4H-SiC with an a-Ti0.7Mg0.3O1.7 overlayer was studied in r²SCAN with hybrid band edges (remark: a learned potential made the glass; this method failed a lab check: barrier for electrons), where its ΔEc (barrier for electrons) equals -0.282 eV. Antisite boron on the selenium sublattice (BSe) in chalcopyrite CuBSe2 was studied in HSE06 (remark: further charges may be stable), where its acceptor ionization energy (0/-1) equals 0.45 eV, its (0/-1) CTL below the CBM equals 1.95 eV, its (-1/-3) CTL above the VBM equals 1.70 eV and its (-1/-3) CTL below the CBM equals 0.70 eV. cubic cobalt sulfarsenide [P213, no. 198] was studied in GW (G0W0 from r²SCAN), where its calculated band-gap energy equals 1.37 eV. Experiment gives CoAsS (cobaltite, Pca21) a band gap of 0.5 eV. Within r2SCAN, triclinic KSrCu2Cl6 [P-1, no. 2] is found to have a spin-wave stiffness constant D of 94 meV Å² and an Aex of 0.13 pJ/m. monoclinic CrH2Br6 [C2/c, no. 15] was studied in r²SCAN+U+rVV10, where its conduction-band effective mass equals 26.00 m_e. Mobile electrons in hexagonal La3AgSnS7 [P63, no. 173] was studied in HSE06 + SOC, where its (S²σ/τ)_max at T = 300 K subject to abs(S) ≥ 100 μV/K equals 13 ×10¹⁰ W/(m K² s). tetragonal CaIrPdGe2 [I-4m2, no. 119] was studied in r2SCAN, where its Ir NQCC (absolute value) equals 187 MHz and its highest zero-field quadrupole resonance frequency of the Ir nuclei equals 93.4 MHz. orthorhombic Pd6AuZn5 [Immm, no. 71] was studied in r2SCAN, where its gold electric field gradient (Vzz) equals -7.30 ×10²¹ V/m², its ηQ(Au) equals 0.06, its Au NQCC (absolute value) equals 96.6 MHz and its highest zero-field quadrupole resonance frequency of the Au nuclei equals 48.3 MHz. orthorhombic Pt2NbGe [Pmma, no. 51] was studied in r2SCAN, where its platinum electric field gradient (Vzz) equals 12.6 ×10²¹ V/m² and its ηQ(Pt) equals 0.84. Within r²SCAN+rVV10 with HSE06 band edges, a vacant yttrium site (VY) in spinel Y2ZnSe4 is found to have a no. of unpaired e⁻ (charge +3) of 0.00, a no. of unpaired e⁻ (charge +1) of 0.00 and a no. of unpaired e⁻ (charge -3) of 0.00. Within r²SCAN+U, Ca(VO)2(PO4)2 [Fdd2] is found to have a P a-axis RMS displacement at 298 K of 0.063 Å, a root mean square displacement (RMSD) of P along the crystallographic b axis at 298 K of 0.058 Å, a P c-axis RMS displacement at 298 K of 0.060 Å, an O a-axis RMS displacement at 298 K of 0.081 Å, a root mean square displacement (RMSD) of O along the crystallographic b axis at 298 K of 0.083 Å and an O c-axis RMS displacement at 298 K of 0.086 Å. CsAuSe4 [Cmcm] was studied in r²SCAN+rVV10, where its Au NQCC (absolute value) equals 505 MHz and its highest zero-field quadrupole resonance frequency of the Au nuclei equals 252 MHz. Within GW (G0W0 from r²SCAN), hexagonal Y3CuGeS7 [P63, no. 173] is found to have a calculated band-gap energy of 3.14 eV. In experiments on it, the band gap is 2.12 eV (hexagonal, approximate value). tetragonal Ca2YZn [P4mm, no. 99] was studied in r2SCAN, where its yttrium electric field gradient (Vzz) equals 2.96 ×10²¹ V/m², its zinc electric field gradient (Vzz) equals 0.82 ×10²¹ V/m², its Zn NQCC (absolute value) equals 2.43 MHz and its highest zero-field quadrupole resonance frequency of the Zn nuclei equals 0.728 MHz. orthorhombic SrLaAu3 [Cmcm, no. 63] was studied in r2SCAN, where its ηQ(La) equals 0.77. The 193Ir Mössbauer spectrum of orthorhombic Ca2Ir2Al [Immm, no. 71] was studied in r2SCAN, where its Ir quadrupole splitting equals -5.39 mm/s, its iridium electric field gradient (Vzz) equals -34.5 ×10²¹ V/m² and its ηQ(Ir) equals 0.27.